Simulation summary

thermal ALD of TiSi2 on Si/Ti-terminated C54-TiSi2(131) (axes a < b < c) from Ti(N(CH3)2)3Cp, then SiH2Cl2 (doses: 10 Pa for 2 s then 100 Pa for 10 s, with 5 s purges) was studied in a mean-field microkinetic model on r2SCAN+rVV10//rev-vdW-DF2 (worse than guessing on published processes) (remark: this model missed its lab check; the precursor already loosens a ligand as it lands; the model has no sink for the precursor's carbon, so any that stays limits growth; saturation is unsure, as dense layers rebuild the surface; no growth of TiSi2, with solid SiC favoured; that may be false, as this functional puts deposition too far uphill), where its net Si growth per cycle (100 °C) equals 0.00 atoms/nm², its net Ti growth per cycle (100 °C) equals 0.00 atoms/nm², its net Si growth per cycle (200 °C) equals 0.00 atoms/nm², its net Ti growth per cycle (200 °C) equals 0.00 atoms/nm², its net Si growth per cycle (300 °C) equals 0.013 atoms/nm² and its net Ti growth per cycle (300 °C) equals 0.0063 atoms/nm².
Within a mean-field microkinetic model on rev-vdW-DF2 (worse than guessing on published processes), AB-type thermal ALD of TiSi (A = TiI4, B = SiH3Cl) on Si-terminated TiSi(210) (lattice constants b < c < a) (doses: 10 Pa for 2 s then 100 Pa for 10 s, with 5 s purges) (remark: this model missed its lab check; some by-products' volatility is assumed; no growth of TiSi; that may be false, as this functional puts deposition too far uphill) is found to have a net Si growth per cycle (400 °C) of 0.00 atoms/nm² and a net Ti growth per cycle (400 °C) of 0.00 atoms/nm².
thermal ALD of Ti5Si3 on Si/Ti-terminated Ti5Si3(0001) from Ti(N(CH3)2)2Cl2, then Si3H8 (doses: 10 Pa for 2 s then 100 Pa for 10 s, with 5 s purges) was studied in a mean-field microkinetic model on r2SCAN+rVV10//rev-vdW-DF2 (worse than guessing on published processes) (remark: this model missed its lab check; growth from the precursor alone may be false; the model has no sink for the precursor's carbon, so any that stays limits growth; no growth of Ti5Si3, with solid SiC favoured; that may be false, as this functional puts deposition too far uphill; the precursor alone deposits more if its residues can form a compound), where its net Si growth per cycle (400 °C) equals 0.00 atoms/nm² and its net Ti growth per cycle (400 °C) equals 0.00 atoms/nm².
thermal ALD of ZrSi2 on ZrSi2(021) with Si termination (lattice axes c < a < b), ZrI4 then Si3H8 (doses: 10 Pa for 2 s then 100 Pa for 10 s, with 5 s purges) was studied in a mean-field microkinetic model on rev-vdW-DF2 (worse than guessing on published processes) (remark: this model missed its lab check; some by-products' volatility is assumed; no growth of ZrSi2; that may be false, as this functional puts deposition too far uphill), where its net Si growth per cycle (100 °C) equals 0.00 atoms/nm², its net Zr growth per cycle (100 °C) equals 0.00 atoms/nm², its net Si growth per cycle (200 °C) equals 0.00 atoms/nm² and its net Zr growth per cycle (200 °C) equals 0.00 atoms/nm².